crystal & symmetry & system & functional & remark & result \\
\hline
Hf2CoN2(001) surface & I4/mmm, No. 139 & 11.6 Å slab & DFT-r2SCAN & doubtful: the cells may be in different spin or electronic states, so their differences needn't come from the stated change & work function Φ 2.67 eV \\
Mg6LaCu2 & P4/mmm, No. 123 & Cd(Mg) (site 2 of 3), on 1 of 24 sublattice sites & DFT-r2SCAN & - & cell length a 4.303 Å; lattice constant c 10.53 Å; average nearest-neighbor distance at the 12-coordinate dopant site 3.121 Å; per-atom volume change ΔV/V_0 -0.472 % \\
TaWMo2C4(11-20) surface & P3m1, No. 156 & 5.8 Å slab & DFT-HSE06 & - & DOS within ~0.2 eV of E_F 0.405 states/eV per atom \\
MgRh2BiO6 & R3, No. 146 & C(O) (3-fold site), on 1 of 24 sublattice sites & DFT-HSE06 & doubtful: the cells may differ in a second way, such as a distortion that only some of them made, so their differences needn't come from the stated change & substitution energy 4.22 eV \\
Ba2AgZn3Sn4 & P-4m2 & - & HSE12s & - & DOS within ~0.4 eV of E_F 0.289 states/eV per atom \\
Ta2Nb2As7P & P1, No. 1 & - & TM & doubtful: it includes the strain energy of another functional's geometry & E_form -0.62 eV/atom \\
Ag3As2O8 & P-1, No. 2 & Va(Ag)[0] (4-fold site), 26-atom simulation cell, with respect to the elemental phases & DFT (LDA) & doubtful: it includes the strain energy of another functional's geometry & E_f 2.29 eV \\
TiRuZn & I4mm & - & DFT-r2SCAN & - & cell length a 3.178 Å; lattice constant c 8.523 Å \\
MgHgS2 & Cm & (010) surface, 4.1 Å film & DFT-PBEsol & - & calculated E_g (direct) 2.177 eV \\
CaSc2Pd2 & P4/mbm, No. 127 & H(i)[0], 30-atom simulation cell, with respect to the elemental phases & MACE-MPA-0 (machine-learned potential) & - & E_f -0.78 eV \\
Pd6AgZn2(010) surface & Fmmm, No. 69 & 10.9 Å slab & SOGGA & - & surface energy σ 1.96 J/m^2 \\
Y3Cu4Zn2 & C2/m & - & DFT (LDA) & - & DOS within ~0.2 eV of E_F 0.717 states/eV per atom \\
Hf2AlB6 & P6/mmm, No. 191 & - & optB88-vdW & doubtful: it includes the strain energy of another functional's geometry & E_form -0.68 eV/atom \\
Sr2SeBr2 & - & S substituting for Br in a sheet, 1 in 14 & DFT-HSE06 & - & calculated energy of the lowest unoccupied state relative to the highest occupied state 1.530 eV; total spin moment per cell 1 μB \\
Ag2HgGeS3Te & Cm & (010) surface, 8.0 Å film & HISS & doubtful: it includes the strain energy of another functional's geometry & surface energy σ 0.24 J/m^2 \\
Zr3MoC2N2 & Cm, No. 8 & - & r²SCAN+SOC & - & DOS within ~0.2 eV of E_F 0.391 states/eV per atom \\